* AgGa<sub>4</sub>La<sub>2</sub>Zn<sub>3</sub> [P-4m2]: r2SCAN partial DOS of La 5d states at E<sub>F</sub> per eV and La atom 0.61, partial DOS of La 4f states at E<sub>F</sub> per eV and La atom 0.084, partial DOS of Ag 4d states at E<sub>F</sub> per eV and Ag atom 0.077, partial DOS of Zn 3d states at E<sub>F</sub> per eV and Zn atom 0.014, partial DOS of Ga 4s states at E<sub>F</sub> per eV and Ga atom 0.040, partial DOS of Ga 4p states at E<sub>F</sub> per eV and Ga atom 0.36
* I<sub>4</sub>InTi [C2/m]: r²SCAN+U+rVV10 shifted to the HSE06 gap RI (long-wavelength limit) 2.54, high-frequency relative permittivity 6.46, RI at 589 nm 2.85, long-wavelength refractive-index anisotropy 0.578, Δn(589 nm) 1.082, threshold energy for direct absorption of 1 per micrometer 1.49 eV
* AlCa<sub>3</sub>Na<sub>3</sub>Sb<sub>4</sub> [P6<sub>3</sub>mc]: r²SCAN+rVV10 DOS effective mass m<sub>d</sub>* of the conduction band 0.43 m₀, effective density of states at the conduction band edge at 300 K 7.1e+18 cm⁻³, energy separation between the two lowest conduction bands 0.51 eV, hole effective mass 0.34 m₀, valence band DOS mass 0.43 m₀, hole effective density of states (Nv) at 300 K 7.1e+18 cm⁻³
* CdS [R3m]: r²SCAN+rVV10 elastic tensor component C<sub>11</sub> 86.4 GPa, elastic tensor component C<sub>12</sub> 54.9 GPa, elastic tensor component C<sub>13</sub> 47.4 GPa, elastic tensor component C<sub>33</sub> 94.8 GPa, elastic tensor component C<sub>44</sub> 13.8 GPa, elastic tensor component C<sub>14</sub> 2.6 GPa
* Ba2FeN2 [C2/m]: r²SCAN + spin-orbit coupling local orbital moment on Fe with [1 0 −0.57] as the spin quantisation axis 0.037 Bohr magnetons, local orbital moment on Fe with [0.51 0 1] as the spin quantisation axis 0.040 Bohr magnetons
* NbWIr6 [P-6m2]: r2SCAN spectral reflectance R(λ) at 450 nm 60 %, spectral reflectance R(λ) at 550 nm 57 %, spectral reflectance R(λ) at 633 nm 56 %, spectral reflectance R(λ) at 650 nm 57 %
* C<sub>34</sub>H<sub>30</sub>O<sub>8</sub> [P-1]: r²SCAN+rVV10 mean net atomic charge of C from Bader analysis 0.23 e, mean net atomic charge of H from Bader analysis 0.06 e, mean net atomic charge of O from Bader analysis -1.19 e
* antiperovskite BiNSr<sub>3</sub>: r²SCAN+rVV10 mean Bader atomic volume of strontium 20.4 Å3, mean Bader atomic volume of bismuth 58.0 Å3, mean Bader atomic volume of nitrogen 21.1 Å3
* Cs<sub>2</sub>Pd<sub>3</sub>S<sub>4</sub> [P6<sub>3</sub>/mmc]: HSE06 calculated lowest direct bandgap 2.53 eV, bandgap calculated with spin–orbit coupling (SOC) 2.33 eV
* Cs<sub>2</sub>H<sub>6</sub>NaV [P-3m1]: r2SCAN electric field gradient (EFG) V<sub>zz</sub> at cesium nuclei 7.22 ×10²¹ V/m², EFG asymmetry parameter η at the Cs site 0.22, unsigned quadrupole coupling constant (QCC) of Cs 0.599 MHz, highest NQR transition frequency for Cs 0.128 MHz, electric field gradient (EFG) V<sub>zz</sub> at sodium nuclei -2.21 ×10²¹ V/m², EFG asymmetry parameter η at the Na site 0.03
* K2PrBiS4 [P2/m, no. 10]: r²SCAN+rVV10 shifted to the HSE06 gap index of refraction at 589 nm almost perpendicular to the ab-plane 2.46, principal refractive index at 589 nm (3° from a) 2.70, refractive index at 589 nm for light polarized along b 2.74
* Ca<sub>5</sub>Ga<sub>2</sub>Sb<sub>6</sub> [Pbam]: r²SCAN+rVV10 electric field gradient (EFG) V<sub>zz</sub> at gallium nuclei 4.45 ×10²¹ V/m², EFG asymmetry parameter η at the Ga site 0.19, unsigned quadrupole coupling constant (QCC) of Ga 18.4 MHz, highest NQR transition frequency for Ga 9.26 MHz
* CaLa2VO6 [R-3]: r²SCAN+U shifted to the HSE06 gap RI (long-wavelength limit) 2.12, high-frequency relative permittivity 4.49, RI at 589 nm 2.19, long-wavelength refractive-index anisotropy 0.033, Δn(589 nm) 0.020, reciprocal dispersive power 16
* CCu<sub>2</sub>Y<sub>6</sub> [P2<sub>1</sub>/c]: r2SCAN electric field gradient (EFG) V<sub>zz</sub> at copper nuclei 2.08 ×10²¹ V/m², EFG asymmetry parameter η at the Cu site 0.42, unsigned quadrupole coupling constant (QCC) of Cu 11.1 MHz, highest NQR transition frequency for Cu 5.69 MHz, electric field gradient (EFG) V<sub>zz</sub> at carbon nuclei 0.18 ×10²¹ V/m², EFG asymmetry parameter η at the C site 0.35
* Br<sub>2</sub>Ca<sub>6</sub>IN<sub>3</sub> [P-3m1]: r2SCAN energy separation between the two highest valence bands 0.00 eV
* Ca2MgZn [P4/mmm]: r2SCAN partial DOS of Ca 3d states at E<sub>F</sub> per eV and Ca atom 0.73, partial DOS of Zn 3d states at E<sub>F</sub> per eV and Zn atom 0.004